Simulation summary

At the r2SCAN, for the best-conducting or the mean polarisation level, tetragonal In7ZnAg2 in No. 139 shows an energy of the lowest plasmon for the best-conducting or the mean polarisation of 10.75 eV.
At the r2SCAN, for the best-conducting or the mean polarisation level, trigonal V3Hf4C3Cl7F in No. 156 (remark: above a zero of ε1 at 0.47 eV that is too damped to count) shows an energy of the lowest plasmon for the best-conducting or the mean polarisation of 21.60 eV.
According to r2SCAN, for the best-conducting or the mean polarisation, cubic TaCaN2 in No. 227 has an energy of the lowest plasmon for the best-conducting or the mean polarisation of 2.16 eV.
According to r2SCAN, for the best-conducting or the mean polarisation, tetragonal Al4Ba in No. 139 (remark: above a zero of ε1 at 1.22 eV that is too damped to count) has an energy of the lowest plasmon for the best-conducting or the mean polarisation of 11.83 eV.
According to r2SCAN, for the best-conducting or the mean polarisation, tetragonal Mg4BaLi2 in No. 139 has an energy of the lowest plasmon for the best-conducting or the mean polarisation of 9.32 eV.
According to r2SCAN, for the best-conducting or the mean polarisation, monoclinic Sc3SeS3 in No. 8 (wavelength: 1000, thickness: 10) (remark: above a zero of ε1 at 0.83 eV that is too damped to count) has an energy of the lowest plasmon for the best-conducting or the mean polarisation of 18.72 eV.
At the r2SCAN, for the best-conducting or the mean polarisation level, cubic CuNiCa2H6 in No. 225 shows an energy of the lowest plasmon for the best-conducting or the mean polarisation of 1.41 eV.
According to r2SCAN, for the best-conducting or the mean polarisation, tetragonal Zn2Y3Ca2N5 in No. 139 (remark: above a zero of ε1 at 1.25 eV that is too damped to count) has an energy of the lowest plasmon for the best-conducting or the mean polarisation of 12.72 eV.
According to r2SCAN, for the best-conducting or the mean polarisation, trigonal Al2La3I4 in No. 156 (remark: above a zero of ε1 at 0.61 eV that is too damped to count) has an energy of the lowest plasmon for the best-conducting or the mean polarisation of 13.89 eV.
At the r2SCAN+rVV10, for the best-conducting or the mean polarisation level, orthorhombic AgPdMg2GeSb in No. 25 shows an energy of the lowest plasmon for the best-conducting or the mean polarisation of 2.17 eV.
According to r2SCAN, for the best-conducting or the mean polarisation, trigonal Sc6Sb2SeBr6 in No. 162 (remark: above a zero of ε1 at 1.68 eV that is too damped to count) has an energy of the lowest plasmon for the best-conducting or the mean polarisation of 17.06 eV.
According to PBEsol, for the best-conducting or the mean polarisation, Li4CuZnSi2 in P-4m2 (wavelength: 633, thickness: 10) has an energy of the lowest plasmon for the best-conducting or the mean polarisation of 1.63 eV.
At the r2SCAN, for the best-conducting or the mean polarisation level, monoclinic YCa2C6 in No. 12 shows an energy of the lowest plasmon for the best-conducting or the mean polarisation of 2.12 eV.
According to r2SCAN, for the best-conducting or the mean polarisation, rhombohedral Zr4Hf3Sc8ZnN16 in No. 166 has an energy of the lowest plasmon for the best-conducting or the mean polarisation of 2.12 eV.
According to r2SCAN, for the best-conducting or the mean polarisation, monoclinic Hf2LuCaN4 in No. 10 has an energy of the lowest plasmon for the best-conducting or the mean polarisation of 1.87 eV.
At the r2SCAN, for the best-conducting or the mean polarisation level, trigonal Al2Cu3Sc in No. 164 (remark: above a zero of ε1 at 3.61 eV that is too damped to count) shows an energy of the lowest plasmon for the best-conducting or the mean polarisation of 15.05 eV.
According to r2SCAN, for the best-conducting or the mean polarisation, Mg2Cu2SnGe in P-4m2 has an energy of the lowest plasmon for the best-conducting or the mean polarisation of 2.13 eV.
According to r2SCAN, for the best-conducting or the mean polarisation, trigonal NbTiMg7O6N3 in No. 156 has an energy of the lowest plasmon for the best-conducting or the mean polarisation of 1.64 eV.
At the r2SCAN, for the best-conducting or the mean polarisation level, orthorhombic RhMg2Ca in No. 62 shows an energy of the lowest plasmon for the best-conducting or the mean polarisation of 7.49 eV.
According to r2SCAN, for the best-conducting or the mean polarisation, tetragonal Li2SiSb in No. 123 has an energy of the lowest plasmon for the best-conducting or the mean polarisation of 14.79 eV.
According to r2SCAN, for the best-conducting or the mean polarisation, tetragonal IrLaCa3 in No. 123 (remark: above a zero of ε1 at 0.60 eV that is too damped to count) has an energy of the lowest plasmon for the best-conducting or the mean polarisation of 10.82 eV.
At the r2SCAN, for the best-conducting or the mean polarisation level, cubic Y3CCl3 in No. 214 (remark: above a zero of ε1 at 1.50 eV that is too damped to count) shows an energy of the lowest plasmon for the best-conducting or the mean polarisation of 12.11 eV.
At the r2SCAN, for the best-conducting or the mean polarisation level, orthorhombic BeNaB4 in No. 63 (remark: above a zero of ε1 at 2.76 eV that is too damped to count) shows an energy of the lowest plasmon for the best-conducting or the mean polarisation of 5.38 eV.
According to r2SCAN, for the best-conducting or the mean polarisation, orthorhombic IrZrY2 in No. 62 (wavelength: 633, thickness: 10) (remark: above a zero of ε1 at 1.45 eV that is too damped to count) has an energy of the lowest plasmon for the best-conducting or the mean polarisation of 13.62 eV.